* SrCoGe2 (space group Cmcm), (110) surface: r2SCAN work function 2.65 eV
* Ti6O2N (space group P-31m), (11-22) surface: r2SCAN work function 3.39 eV